First-principles data

Within optB88-vdW//rev-vdW-DF2, the reaction Ru(cyclo[C(CHCH3)CHCHCHCH])(dmpd)* → Ru(dmpd)* + cyclo[C(CHCH3)CHCHCHCH]* on Ru(0001) (dmpd: 2,4-dimethylpentadienyl) (remark: the same calculation in rev-vdW-DF2 missed its lab check; the barrier may be far too high, as the path may not begin at the reactant's lowest pose) is found to have an activation barrier relative to the adsorbed reactant of 0.64 eV.
the surface reaction cyclo[CCCH(O)CCHCH](a) → CCHCHCCCHO(a) on the Mo(111) facet was studied in RPBE//rev-vdW-DF2, where its activation barrier relative to the adsorbed reactant equals 0.30 eV.
the reaction Rh(C2H4)2(Cp)* → Rh(C2H4)(Cp)* + C2H4* on Rh(111) precovered with 5.1 H per nm² (supercell area of 1.57 nm²) was studied in rev-vdW-DF2 (remark: this method missed its lab check on clean surfaces' barriers; a lower path, on which other bonds change too, may exist; only an estimate, as no saddle converged), where its activation barrier relative to the adsorbed reactant equals 1.17 eV and its ETS(covered) − ETS(clean), both relative to the gas phase equals -0.34 eV.